Simulation summary

Calculations on dissolved Au in MoP (space group P-6m2) (rich limits set by the pure elements or spontaneous vacancies, ignoring other compounds) with RPBE on r2SCAN geometries (remark: the same calculation in r2SCAN missed its lab check) yield an activation energy for P-vacancy-mediated diffusion at equilibrium under Mo-rich conditions, referenced to the most stable site of 3.11 eV and an activation energy for P-vacancy-mediated diffusion at equilibrium under P-rich conditions, referenced to the most stable site of 5.49 eV.